Crystal  Symmetry  measured  Functional  Remark  Energy of formation [eV per atom]
Cs3RbCl4  Cmmm  -  RPBE  doubtful: it includes the strain energy of another functional's geometry  -2.14
Sc3InN4 (scandium indium nitride)  C2/c, No. 15  -  DFT-PBEsol  -  -1.48
SSe5Sn3  P3m1, No. 156  -  DFT-PBE  doubtful: it includes the strain energy of another functional's geometry  -0.31
Cu-Zn compound CuZn  R-3m, No. 166  CuZn (β′, Pm-3m): formation enthalpy = -23.45 kJ/mol (298 K)  PET-OMAD-S (machine-learned potential)  -  -0.08
cubic germanium selenide  -  GeSe (Pnma): formation enthalpy = -50.3 kJ/mol (298.15 K)  DFT-PBEsol  -  -0.24
ZnPbSi (zinc lead silicide)  P63/mmc, No. 194  -  MACE-MPA-0 (machine-learned potential)  -  0.48
Ba2ZrPbO6 (barium zirconium lead oxide)  I4/m, No. 87  -  SevenNet-l3i5 (machine-learned potential)  -  -2.48
RuRh4Al5  P4/m  -  PET-OMat-S (machine-learned potential)  -  -1.03
F2Se2SiSn  Pmn21, No. 31  -  PBE+D2  doubtful: it includes the strain energy of another functional's geometry  -1.32
La5In3  P63/mcm  -  PBE+D3(BJ)  doubtful: it relaxed to a cell whose proportions differ from the given one's by over 8%  -0.37
AsCo2Sb  Cm, No. 8  -  DFT-PBEsol  -  -0.25
ZrTaMoSi6 (zirconium tantalum molybdenum silicide)  P2, No. 3  -  DFT-PBEsol  -  -0.58
Cu-Ga-Pb compound Cu6GaPb  Pmm2, No. 25  -  PBEsol+D3(BJ)  doubtful: it includes the strain energy of another functional's geometry  0.05
SrAl2PbO6 (strontium aluminum lead oxide)  R32, No. 155  -  MACE-MPA-0 (machine-learned potential)  -  -2.43
GaAlN2  P3m1  -  DFT (r2SCAN)  -  -1.14
B2NP  R3m, No. 160  -  SCAN  doubtful: it includes the strain energy of another functional's geometry  -0.37
KNiVF6 (potassium nickel vanadium fluoride)  Imma, No. 74  -  PBE+U  -  -2.92
TiSn2O6 (titanium tin oxide)  C2, No. 5  -  DFT-PBEsol  -  -2.10
Ga3Al2As4P  R3m  -  PET-OMat-S (machine-learned potential)  -  -0.40
Mg2CdZnO4 (magnesium cadmium zinc oxide)  Cm, No. 8  -  MACE-MPA-0 (machine-learned potential)  -  -1.99
Mn6AlIn  Pm-3  -  DFT (r2SCAN)  doubtful: it includes the strain energy of another functional's geometry  0.41
MgSe2Te2Zn3  P3m1, No. 156  -  DFT (LDA)  doubtful: it includes the strain energy of another functional's geometry  -0.53
H2Li2OS  Pm, No. 6  -  SevenNet-l3i5+D3(BJ) (machine-learned potential)  -  -1.12
Pd-In-Cu-Sn compound Pd3In2CuSn2  Pmm2, No. 25  -  MACE-MPA-0 (machine-learned potential)  doubtful: it relaxed to a cell whose proportions differ from the given one's by over 8%  -0.23